Computed values

Calculations on GaN6Sc4Y in Cm with r²SCAN yield a calculated Eg of 0.70 eV.